DFT results

| Formula | System | Functional | Remark | Infrared intensity (per cell, summed over both in-plane directions) [km/mol] |
|---|---|---|---|---|
| α-cristobalite SiO2(101) with 4.9 single silanols per nm² | band of the O-H stretch of hydrogen-bonded OH bonded to Si (the higher in wavenumber of 2 such; one mode per cell) at the reacting site after the step O-H* + SiMe3(NEt2) → O-SiMe2(NEt2)* + CH4, 1.6 nm² cell | DFT (PBEsol) | not checked against measurements; the product may have lower forms; rough, from few k-points | 1000 |